Relaxed structures from a DFT study of these cases:
- an N vacancy with added 2 H near the interface of SiO2 on the polar faces of Al0.25Ga0.75N
- an N vacancy near the interface of SiO2 on the polar faces of Al0.25Ga0.75N

They can include metastable forms and reference structures, such as a clean host or a free molecule. Learned potentials proposed many of the starting structures, and made any amorphous part.

A periodic cell (Al20Ga59H8N74O73Si33, net moment 1 μB), relaxed in r2SCAN:
267
Lattice="11.4786 0 0 -0.4415 11.4701 0 0.8757 -0.6175 24.9292" pbc="T T T"
N 2.296 8.855 0.419
N 8.486 7.198 0.502
N 4.619 11.075 0.558
N 9.395 4.177 0.656
N 6.236 4.915 0.715
N 3.29 5.737 0.693
N 0.151 6.464 0.675
N 5.42 7.948 0.66
N 1.874 0.433 0.838
N 7.216 1.925 0.835
N 1.028 3.415 0.816
N 10.753 9.579 0.815
N 7.782 10.34 0.819
N 10.372 1.152 0.899
N 4.124 2.718 0.921
Ga 8.022 5.421 1.237
Ga 1.913 7.048 1.236
Ga 10.289 7.73 1.214
Ga 4.089 9.313 1.186
Ga 6.788 0.105 1.314
Ga 3.74 0.868 1.273
Ga 11.147 4.718 1.308
Ga 7.209 8.535 1.291
Al 1.049 10.084 1.252
Al 0.59 1.679 1.426
Ga 9.007 2.411 1.367
Ga 2.778 3.997 1.398
Al 5.013 6.192 1.351
Al 9.486 10.873 1.402
Ga 5.9 3.193 1.465
N 8.021 5.472 3.222
N 1.966 7.038 3.228
N 10.267 7.744 3.19
N 7.146 8.507 3.234
N 4.099 9.25 3.192
N 1.097 10.008 3.17
N 6.768 0.119 3.268
N 3.719 0.883 3.252
N 0.623 1.677 3.291
N 8.967 2.437 3.31
N 2.799 4.027 3.331
N 11.164 4.717 3.254
N 4.996 6.244 3.254
N 9.443 10.82 3.273
N 5.895 3.238 3.377
Ga 1.942 0.354 3.841
Ga 0.16 6.506 3.847
Al 5.411 8.011 3.842
Ga 10.777 9.524 3.828
Ga 10.316 1.155 3.881
Ga 7.2 1.913 3.921
Ga 4.111 2.686 3.914
Ga 1.027 3.469 3.922
Ga 9.387 4.241 3.893
Al 6.305 5.003 3.901
Al 3.253 5.774 3.888
Ga 8.504 7.245 3.864
Al 2.376 8.784 3.851
Ga 7.656 10.297 3.865
Ga 4.564 11.046 3.875
N 1.924 0.368 5.791
N 10.305 1.151 5.813
N 9.437 4.258 5.84
N 6.303 5.004 5.801
N 3.22 5.783 5.796
N 0.182 6.482 5.821
N 8.505 7.27 5.816
N 5.395 8.053 5.758
N 2.398 8.767 5.782
N 10.764 9.535 5.776
N 7.615 10.329 5.814
N 4.591 11.04 5.848
N 7.179 1.893 5.854
N 4.098 2.687 5.854
N 0.99 3.486 5.854
Al 6.777 0.131 6.389
Ga 3.688 0.882 6.426
Ga 0.6 1.663 6.421
Ga 8.972 2.443 6.406
Al 11.176 4.736 6.434
Al 1.919 7.013 6.404
Ga 10.289 7.758 6.416
Al 4.129 9.288 6.419
Ga 1.046 10.053 6.417
Ga 9.418 10.816 6.376
Ga 5.871 3.22 6.478
Ga 2.775 3.991 6.463
Ga 8.06 5.489 6.491
Ga 4.99 6.276 6.5
Ga 7.159 8.531 6.459
N 6.804 0.166 8.263
N 8.973 2.443 8.322
N 11.176 4.716 8.322
N 1.924 7.002 8.306
N 9.414 10.811 8.306
N 3.666 0.913 8.388
N 0.629 1.625 8.355
N 5.829 3.257 8.443
N 2.807 3.947 8.412
N 8.002 5.465 8.445
N 10.248 7.773 8.36
N 7.105 8.506 8.429
N 4.167 9.29 8.356
N 1.04 10.11 8.388
N 5.029 6.284 8.502
Ga 10.289 1.143 8.904
Ga 0.122 6.509 8.945
Ga 2.373 8.79 8.917
Ga 7.645 10.311 8.918
Ga 4.611 11.122 8.856
Al 1.934 0.411 8.966
Ga 7.21 1.961 8.956
Al 4.091 2.677 9.001
Ga 1.013 3.427 9.018
Ga 9.405 4.214 8.997
Ga 10.708 9.549 8.964
Al 6.29 4.986 9.138
Ga 3.241 5.729 9.069
Ga 8.485 7.254 9.072
Al 5.391 8.046 9.153
H 5.421 -0.173 10.506
N 10.235 1.156 10.805
N 4.048 2.658 10.847
N 7.659 10.305 10.836
N 1.857 0.404 10.855
N 7.263 1.978 10.902
N 9.415 4.154 10.914
N 0.127 6.531 10.868
N 2.279 8.737 10.863
N 0.959 3.333 10.966
N 8.485 7.25 11.011
N 10.685 9.565 10.955
N 6.287 4.966 11.111
N 3.159 5.769 11.068
N 5.286 8.105 11.133
Ga 0.995 10.091 11.225
Al 1.82 7.003 11.35
Ga 6.88 0.2 11.421
Al 0.48 1.554 11.484
Al 9.008 2.422 11.515
Ga 11.181 4.71 11.51
Ga 9.382 10.87 11.467
Ga 5.8 3.105 11.572
Ga 7.167 8.553 11.626
Ga 2.718 3.902 11.669
Ga 8.143 5.433 11.69
Ga 10.261 7.757 11.717
Ga 3.498 1.076 11.936
Ga 4.949 6.228 11.858
Al 3.802 9.088 11.943
H 3.803 10.771 12.086
O 6.754 -0.24 13.14
O 11.628 0.894 13.073
O 5.381 2.165 13.108
O 9.271 2.156 13.211
H 2.753 3.816 13.193
O 11.422 5.177 13.247
H 10.476 7.91 13.227
O 8.739 5.293 13.398
O 2.856 8.637 13.375
O 7.538 8.865 13.385
O 4.964 6.249 13.7
O 8.959 11.068 13.652
Si 10.244 1.073 13.9
Si 7.406 10.357 13.948
Si 10.133 5.231 14.21
Si 5.349 2.337 14.708
O 4.183 10.206 14.916
O 6.465 3.486 15.001
Si 3.11 8.991 14.954
O 3.828 2.692 15.131
O 10.263 3.957 15.203
Si 4.348 6.263 15.199
O 10.173 6.507 15.241
O 3.101 5.202 15.258
O 10.673 1.416 15.417
O 6.829 10.397 15.461
O 5.739 1.039 15.575
O 1.262 3.178 15.646
O 3.73 7.691 15.63
Si 2.786 3.712 15.816
O 1.801 9.383 15.829
Si 5.318 10.924 15.828
Si 11.174 2.885 15.966
O 7.961 5.397 16.102
Si 7.307 3.908 16.305
O 5.398 6.073 16.439
Si 9.072 6.563 16.41
O 8.62 8.129 16.595
O 10.86 9.586 16.69
O 8.364 2.786 16.787
Si 0.915 9.328 17.187
O 4.927 10.564 17.348
O 3.109 3.74 17.382
Si 9.424 9.292 17.4
O 10.827 2.927 17.56
O 6.259 3.961 17.554
O 8.52 10.619 17.663
Si 5.808 5.477 17.9
O 9.659 6.15 17.866
O 1.032 7.91 18
Si 9.297 2.803 18.126
O 1.396 10.516 18.209
O 7.102 6.108 18.697
Si 3.184 4.55 18.759
Si 5.386 -0.426 18.893
O 1.905 5.524 18.898
O 4.519 5.473 18.864
O 9.846 8.813 18.895
Si 8.481 -0.041 19.01
O 9.108 1.441 18.955
Si 8.646 5.645 19.032
O 4.45 0.891 19.073
O 8.851 4.033 19.097
O 6.898 0.033 19.185
Si 1.467 7.024 19.3
Si 1.644 -0.44 19.747
O 3.271 3.371 19.838
O 4.471 9.77 19.798
O 2.082 1.091 20.012
O 2.749 7.741 19.976
Si 3.546 1.806 20.079
Si 9.944 9.756 20.215
O 11.137 10.836 20.154
O 8.597 10.631 20.315
O 9.098 6.335 20.414
O 11.742 6.817 20.391
Si 3.304 9.081 20.692
O 2.083 10.139 20.765
Si 10.341 7.062 21.147
O 10.152 8.656 21.358
O 4.352 1.876 21.474
O 5.801 -0.255 22.064
O 3.667 8.677 22.232
Si 5.265 1.161 22.571
O 10.225 6.469 22.688
O 6.179 8.641 23.124
O 5.347 4.179 23.214
O 1.564 7.328 23.216
O 6.463 1.945 23.341
O 8.791 4.112 23.343
O 11.518 4.235 23.262
O 2.755 4.731 23.314
O 10.182 1.914 23.366
O 7.433 6.265 23.383
O 8.208 -0.548 23.548
O 1.556 0.897 23.464
O 4.708 6.612 23.506
O 8.751 8.342 23.546
Si 2.702 8.4 23.524
Ga 6.025 10.374 23.501
Ga 1.179 5.587 23.645
O 2.006 9.882 23.643
O 10.344 10.363 23.591
O 4.142 0.661 23.715
Ga 7.028 3.731 23.693
Si 8.985 6.762 23.696
Ga 11.29 0.606 23.845
Si 10.214 3.464 23.767
Si 4.209 5.089 23.818
Si 6.173 7.243 23.809
Si 2.722 -0.038 24.006
Si 8.871 9.871 23.976
H 8.053 1.28 24.738
H 1.931 2.792 24.72
H 11.575 9.047 24.722
H 5.087 2.15 24.836

A periodic cell (Al20Ga59H8N74O73Si33, charge +1), relaxed in r2SCAN:
267
Lattice="11.4786 0 0 -0.4415 11.4701 0 0.8757 -0.6175 24.9292" pbc="T T T"
N 8.534 7.176 0.516
N 2.351 8.839 0.464
N 4.678 11.078 0.586
N 9.46 4.163 0.691
N 3.348 5.723 0.731
N 0.212 6.45 0.72
N 5.463 7.951 0.698
N 6.29 4.903 0.754
N 1.939 0.431 0.883
N 10.435 1.139 0.931
N 7.284 1.919 0.87
N 4.192 2.705 0.949
N 1.094 3.404 0.855
N 10.805 9.568 0.854
N 7.842 10.35 0.865
Ga 10.347 7.718 1.239
Ga 4.147 9.319 1.22
Ga 6.844 0.102 1.347
Ga 3.806 0.86 1.308
Ga 11.213 4.705 1.345
Ga 8.083 5.405 1.262
Ga 1.976 7.037 1.274
Ga 7.27 8.534 1.307
Al 1.108 10.076 1.274
Ga 9.077 2.399 1.406
Ga 2.848 3.982 1.431
Al 5.074 6.186 1.38
Al 9.549 10.867 1.444
Al 0.653 1.67 1.462
Ga 5.966 3.182 1.5
N 10.355 7.735 3.225
N 4.186 9.245 3.232
N 1.18 9.998 3.198
N 6.852 0.108 3.306
N 3.806 0.872 3.291
N 0.705 1.665 3.33
N 11.251 4.704 3.294
N 8.112 5.462 3.253
N 5.083 6.234 3.286
N 2.051 7.026 3.263
N 7.24 8.501 3.258
N 9.532 10.813 3.319
N 9.055 2.423 3.357
N 5.981 3.221 3.416
N 2.887 4.012 3.369
Ga 2.029 0.341 3.863
Ga 10.407 1.143 3.933
Ga 4.197 2.67 3.948
Ga 9.476 4.231 3.924
Al 6.398 4.99 3.919
Al 3.341 5.763 3.913
Ga 0.248 6.495 3.876
Ga 8.595 7.238 3.888
Al 5.51 8.003 3.857
Al 2.46 8.775 3.872
Ga 10.868 9.516 3.862
Ga 7.747 10.29 3.896
Ga 4.654 11.039 3.913
Ga 7.288 1.895 3.955
Ga 1.113 3.455 3.952
N 2.039 0.356 5.816
N 6.422 4.985 5.821
N 3.328 5.774 5.826
N 8.624 7.267 5.85
N 5.53 8.04 5.774
N 2.502 8.755 5.8
N 10.886 9.531 5.819
N 10.422 1.142 5.879
N 7.285 1.867 5.897
N 4.203 2.668 5.901
N 1.096 3.47 5.891
N 9.548 4.248 5.879
N 0.296 6.468 5.859
N 7.737 10.331 5.855
N 4.705 11.027 5.901
Al 6.895 0.109 6.444
Ga 9.072 2.436 6.431
Al 2.031 7.011 6.43
Ga 10.413 7.754 6.444
Al 4.24 9.254 6.41
Ga 9.539 10.798 6.435
Ga 3.789 0.858 6.464
Ga 0.735 1.647 6.459
Ga 5.987 3.205 6.486
Ga 2.877 3.981 6.477
Al 11.29 4.723 6.466
Ga 8.177 5.487 6.509
Ga 5.111 6.263 6.487
Ga 7.292 8.542 6.483
Ga 1.173 10.05 6.452
N 2.059 7.008 8.348
N 4.304 9.213 8.321
N 6.927 0.126 8.351
N 0.801 1.605 8.41
N 9.065 2.437 8.356
N 2.923 3.935 8.431
N 11.309 4.7 8.368
N 10.409 7.775 8.39
N 1.217 10.118 8.427
N 9.577 10.8 8.381
N 3.792 0.873 8.453
N 5.957 3.237 8.458
N 8.138 5.471 8.473
N 5.178 6.263 8.484
N 7.285 8.541 8.464
Ga 4.721 11.033 8.82
Ga 10.436 1.169 8.866
Ga 7.303 1.925 8.995
Al 4.218 2.664 8.964
Ga 9.53 4.207 9.007
Ga 3.389 5.719 9.039
Ga 0.262 6.502 8.97
Ga 2.52 8.798 8.958
Ga 10.928 9.538 9.023
Ga 7.814 10.332 9.049
Al 2.072 0.381 9.097
Ga 1.141 3.408 9.066
Al 6.42 4.97 9.121
Ga 8.648 7.271 9.079
Al 5.584 8.014 9.091
H 4.908 10.769 10.464
N 10.404 1.253 10.745
N 4.166 2.655 10.808
N 9.556 4.168 10.94
N 0.34 6.562 10.905
N 7.34 1.985 10.959
N 3.328 5.76 11.027
N 8.679 7.272 11.013
N 2.615 8.799 10.955
N 11.019 9.55 10.974
N 7.972 10.373 11.018
N 2.036 0.416 11.092
N 1.082 3.323 11.053
N 6.392 4.955 11.091
N 5.564 8.118 11.064
Al 2.06 7.053 11.274
Al 4.299 9.437 11.438
Ga 9.793 10.913 11.391
Al 9.133 2.442 11.468
Ga 11.328 4.754 11.531
Al 0.57 1.53 11.564
Ga 5.879 3.109 11.569
Ga 8.239 5.462 11.62
Ga 2.853 3.931 11.654
Ga 10.462 7.785 11.737
Ga 7.412 8.573 11.695
Ga 1.262 10.04 11.738
Ga 3.769 1.064 11.801
Ga 5.088 6.264 11.817
Ga 7.499 0.363 11.896
H 3.835 10.954 12.269
O 11.24 0.407 12.971
O 8.936 1.596 13.056
O 5.076 1.924 13.051
H 2.957 3.791 13.168
O 6.208 10.932 13.167
O 8.656 5.245 13.348
O 11.38 5.203 13.278
H 10.504 7.925 13.259
O 7.439 8.642 13.519
O 1.594 9.606 13.469
O 4.96 6.096 13.633
Si 9.976 0.717 14.012
Si 10.042 5.236 14.163
Si 7.189 10.074 14.194
O 8.655 10.852 14.329
O 3.185 7.745 14.5
Si 5.127 2.25 14.671
O 6.289 3.401 14.715
Si 2.545 9.234 14.706
O 3.794 10.285 14.732
Si 4.042 6.415 14.929
O 10.047 3.873 15.032
O 3.646 2.699 15.138
O 2.929 5.235 15.181
O 10.046 6.482 15.211
O 10.598 1.405 15.314
O 5.552 0.96 15.53
O 1.068 3.22 15.568
O 6.324 10.081 15.558
Si 2.594 3.764 15.783
O 7.645 5.593 15.832
Si 4.899 10.838 15.787
Si 10.982 2.894 15.883
Si 7.004 4.095 16.011
O 1.806 9.307 16.117
O 4.895 6.621 16.336
Si 8.841 6.651 16.262
O 8.511 8.245 16.436
O 8.018 3.012 16.641
O 10.791 9.633 16.662
O 5.779 4.278 17.058
Si 0.771 9.322 17.333
Si 9.316 9.38 17.292
O 4.364 10.549 17.271
O 10.5 2.982 17.438
O 2.8 3.796 17.36
O 8.417 10.718 17.476
Si 5.436 5.754 17.642
O 9.327 6.185 17.732
Si 8.946 2.923 17.977
O 0.815 7.874 18.074
O 1.199 10.5 18.379
O 6.781 6.226 18.471
O 8.691 1.54 18.745
O 4.243 5.578 18.709
Si 8.242 -0.004 18.802
Si 2.971 4.568 18.754
O 9.673 8.924 18.811
Si 4.651 10.994 18.805
O 6.658 -0.136 18.877
Si 8.299 5.734 18.902
O 8.483 4.118 18.982
O 1.67 5.485 19.03
O 4.283 0.899 19.089
Si 1.239 7.003 19.379
O 3.199 3.375 19.803
O 4.234 9.752 19.772
Si 1.471 -0.43 19.911
O 1.96 1.097 20.148
Si 3.432 1.815 20.131
O 2.509 7.729 20.065
O 8.39 10.762 20.141
Si 9.704 9.832 20.165
O 8.776 6.403 20.287
O 10.953 10.852 20.296
O 11.45 6.861 20.381
Si 3.125 9.064 20.739
O 1.921 10.136 20.911
Si 10.02 7.096 21.068
O 9.757 8.684 21.284
O 4.307 1.883 21.49
O 5.833 -0.237 22.046
O 3.633 8.658 22.233
Si 5.266 1.168 22.562
O 10.037 6.449 22.573
O 5.388 4.206 23.229
O 6.153 8.652 23.159
O 6.463 1.951 23.339
O 11.506 4.303 23.276
O 1.574 7.321 23.276
O 10.257 1.916 23.391
O 8.815 4.092 23.399
O 2.79 4.7 23.361
O 7.401 6.251 23.425
O 1.603 0.874 23.5
Ga 6.061 10.399 23.496
O 8.252 -0.556 23.568
O 4.692 6.627 23.556
O 8.727 8.328 23.644
Si 2.736 8.372 23.572
O 10.384 10.336 23.614
O 4.186 0.637 23.731
Ga 7.051 3.721 23.723
Ga 1.229 5.576 23.688
Si 8.951 6.74 23.724
O 2.049 9.857 23.729
Si 10.253 3.464 23.799
Si 6.165 7.256 23.849
Ga 11.336 0.584 23.873
Si 4.241 5.084 23.856
Si 2.771 -0.054 24.049
Si 8.909 9.865 24.018
H 8.13 1.274 24.773
H 2.001 2.779 24.758
H 11.625 9.039 24.762
H 5.163 2.126 24.863

A periodic cell (Al20Ga59H8N74O73Si33, charge +1), relaxed in r2SCAN:
267
Lattice="11.4786 0 0 -0.4415 11.4701 0 0.8757 -0.6175 24.9292" pbc="T T T"
N 2.259 8.848 0.436
N 8.45 7.192 0.504
N 4.58 11.068 0.576
N 9.357 4.17 0.667
N 6.2 4.908 0.729
N 3.254 5.73 0.699
N 0.113 6.457 0.678
N 5.383 7.942 0.671
N 0.99 3.41 0.826
N 10.71 9.571 0.823
N 7.738 10.332 0.829
N 1.831 0.425 0.861
N 10.331 1.148 0.911
N 7.177 1.914 0.856
N 4.085 2.712 0.949
Ga 7.986 5.417 1.236
Ga 1.874 7.039 1.233
Ga 10.25 7.722 1.212
Ga 4.052 9.306 1.191
Ga 6.747 0.094 1.325
Ga 3.699 0.86 1.278
Ga 11.108 4.713 1.308
Ga 7.173 8.526 1.291
Al 1.005 10.075 1.253
Al 0.547 1.674 1.432
Ga 8.968 2.405 1.373
Ga 2.737 3.994 1.403
Al 4.975 6.186 1.353
Al 9.444 10.868 1.401
Ga 5.865 3.186 1.476
N 7.984 5.465 3.227
N 1.925 7.029 3.229
N 10.228 7.737 3.194
N 7.109 8.501 3.241
N 4.059 9.244 3.214
N 1.051 10 3.176
N 6.722 0.107 3.293
N 3.678 0.873 3.278
N 0.578 1.67 3.299
N 8.924 2.428 3.323
N 2.758 4.021 3.343
N 11.123 4.71 3.261
N 4.957 6.236 3.26
N 9.398 10.815 3.28
N 5.858 3.229 3.394
Ga 1.891 0.345 3.834
Ga 0.119 6.5 3.844
Al 5.376 8.001 3.839
Al 2.326 8.773 3.844
Ga 10.732 9.518 3.825
Ga 10.273 1.146 3.887
Ga 7.162 1.903 3.928
Ga 4.07 2.683 3.909
Ga 0.982 3.46 3.92
Ga 9.345 4.232 3.892
Al 6.269 4.997 3.897
Al 3.211 5.771 3.885
Ga 8.466 7.238 3.861
Ga 7.618 10.287 3.87
Ga 4.521 11.037 3.887
N 1.868 0.36 5.792
N 10.259 1.142 5.827
N 9.392 4.245 5.845
N 6.269 4.996 5.8
N 3.178 5.784 5.799
N 0.139 6.474 5.825
N 8.464 7.264 5.818
N 5.361 8.039 5.76
N 2.342 8.754 5.774
N 10.719 9.533 5.776
N 7.573 10.325 5.832
N 7.14 1.877 5.874
N 4.059 2.688 5.866
N 0.946 3.473 5.858
N 4.539 11.03 5.922
Al 6.751 0.124 6.4
Ga 3.605 0.9 6.397
Ga 0.55 1.655 6.429
Ga 8.934 2.436 6.414
Ga 2.724 3.996 6.442
Al 11.131 4.726 6.423
Al 1.871 7.008 6.407
Ga 10.246 7.759 6.411
Al 4.065 9.236 6.39
Ga 0.997 10.041 6.413
Ga 9.381 10.806 6.393
Ga 5.843 3.218 6.463
Ga 8.026 5.485 6.488
Ga 4.955 6.26 6.487
Ga 7.125 8.525 6.457
N 6.729 0.148 8.331
N 8.919 2.426 8.339
N 11.132 4.697 8.311
N 1.881 7.003 8.319
N 4.1 9.235 8.348
N 9.366 10.804 8.326
N 3.596 0.919 8.425
N 0.584 1.611 8.375
N 5.806 3.255 8.434
N 2.764 3.952 8.391
N 7.972 5.462 8.447
N 10.208 7.781 8.35
N 7.072 8.509 8.43
N 0.998 10.103 8.371
N 5.001 6.266 8.496
Ga 4.505 11.069 8.55
Ga 10.242 1.132 8.918
Al 4.067 2.721 8.941
Ga 0.061 6.498 8.909
Al 1.847 0.365 8.995
Ga 7.16 1.957 8.974
Ga 0.976 3.424 9.006
Ga 9.368 4.205 8.992
Ga 3.208 5.727 9.044
Ga 2.288 8.799 8.968
Ga 10.692 9.55 9.003
Ga 7.61 10.298 8.954
Al 6.269 4.98 9.133
Ga 8.459 7.255 9.065
Al 5.375 8.022 9.124
N 10.22 1.155 10.824
N 4.048 2.725 10.8
N 11.549 6.525 10.825
N 1.859 0.388 10.91
N 7.22 1.979 10.925
N 9.391 4.151 10.912
N 2.257 8.74 10.906
N 10.682 9.575 10.936
N 7.611 10.324 10.877
N 0.944 3.35 10.953
N 8.46 7.255 11.002
N 6.275 4.944 11.118
N 3.135 5.762 11.055
N 5.318 8.07 11.093
Al 1.765 6.982 11.239
H 4.709 -0.23 11.287
Ga 3.596 0.999 11.331
Al 0.471 1.586 11.496
Al 9.002 2.436 11.527
Ga 11.154 4.723 11.5
Ga 9.395 10.851 11.479
Ga 7.029 0.272 11.615
Ga 5.779 3.112 11.629
Ga 2.674 3.917 11.68
Ga 8.139 5.446 11.695
Ga 10.243 7.783 11.697
Ga 7.174 8.547 11.656
Ga 0.939 10.071 11.719
Ga 4.937 6.178 11.848
Al 3.83 8.871 11.862
O 11.594 1.075 13.109
O 5.303 2.102 13.109
O 6.736 -0.295 13.246
O 9.137 2.115 13.225
H 2.798 3.749 13.189
O 11.444 5.213 13.221
H 10.438 7.887 13.209
H 0.893 10.073 13.241
O 8.764 5.317 13.385
O 7.548 8.843 13.417
O 3.151 8.92 13.402
O 8.979 11.062 13.649
O 4.935 6.288 13.669
Si 10.201 1.115 13.923
Si 7.451 10.323 14.018
Si 10.161 5.264 14.199
Si 5.369 2.338 14.721
O 6.477 3.522 14.932
Si 3.2 9.107 15.022
O 10.287 3.961 15.147
O 4.262 10.305 15.136
O 3.853 2.668 15.181
O 3.133 5.178 15.243
Si 4.334 6.287 15.183
O 10.204 6.529 15.236
O 10.62 1.437 15.444
O 6.931 10.416 15.539
O 5.872 1.104 15.625
O 1.274 3.165 15.629
O 3.673 7.698 15.591
Si 2.795 3.702 15.834
O 1.837 9.45 15.836
Si 11.18 2.904 15.957
Si 5.451 11.001 15.962
O 7.98 5.44 16.064
Si 7.316 3.951 16.253
O 5.416 6.146 16.395
Si 9.097 6.6 16.404
O 8.671 8.173 16.602
O 10.889 9.652 16.732
O 8.367 2.836 16.77
Si 0.952 9.376 17.201
O 3.073 3.763 17.403
Si 9.455 9.331 17.443
O 10.83 2.998 17.544
O 6.243 4.012 17.48
O 5.126 10.655 17.487
O 8.527 10.636 17.74
Si 5.819 5.53 17.854
O 9.673 6.169 17.856
O 1.056 7.947 18
Si 9.302 2.851 18.112
O 1.464 10.547 18.227
O 7.112 6.146 18.657
Si 3.204 4.594 18.766
O 4.53 5.533 18.812
O 9.159 1.487 18.946
O 1.933 5.571 18.93
O 9.881 8.837 18.931
Si 5.485 -0.377 19.037
Si 8.649 5.68 19.02
Si 8.542 0.008 19.088
O 8.838 4.068 19.09
O 4.511 0.915 19.183
Si 1.475 7.069 19.315
O 6.976 0.11 19.379
Si 1.709 -0.383 19.755
O 3.355 3.43 19.855
O 4.553 9.77 19.86
O 2.092 1.171 19.976
O 2.73 7.821 20.006
Si 3.564 1.859 20.119
O 11.22 10.833 20.184
Si 10.01 9.777 20.253
O 9.091 6.375 20.404
O 11.739 6.834 20.39
O 8.696 10.694 20.382
Si 3.34 9.131 20.73
O 2.189 10.265 20.797
Si 10.34 7.077 21.152
O 10.186 8.669 21.394
O 4.285 1.916 21.561
O 5.758 -0.233 22.085
O 3.655 8.7 22.275
Si 5.22 1.174 22.617
O 10.2 6.463 22.687
O 6.157 8.642 23.139
O 5.323 4.189 23.215
O 1.543 7.319 23.221
O 11.487 4.223 23.277
O 2.723 4.721 23.321
O 6.42 1.945 23.397
O 10.136 1.909 23.379
O 8.758 4.119 23.358
O 7.4 6.263 23.391
O 1.521 0.895 23.484
O 4.671 6.614 23.518
O 8.725 8.338 23.548
Si 2.671 8.397 23.54
Ga 5.986 10.374 23.506
O 8.167 -0.548 23.565
Ga 1.147 5.579 23.643
O 10.306 10.362 23.616
Ga 6.996 3.734 23.705
Si 8.955 6.756 23.691
O 1.953 9.87 23.671
O 4.11 0.64 23.761
Si 10.178 3.459 23.774
Si 4.176 5.086 23.819
Si 6.139 7.24 23.816
Ga 11.251 0.606 23.851
Si 2.68 -0.048 24.025
Si 8.83 9.867 23.981
H 1.894 2.785 24.729
H 11.532 9.043 24.73
H 8.009 1.269 24.759
H 5.059 2.144 24.865
